DFT results

ScZrTe3 (#12) was studied in r2SCAN+rVV10, where its product of resistivity and electron mean free path along the least favourable axis equals 43.2 ×10⁻¹⁶ Ω m².

CuAu5In2 (#55) was studied in r2SCAN meta-GGA, where its lightness in the CIE L*a*b* color space equals 87, its a* value equals 1, its CIELAB b* equals 6 and its C*ab equals 6.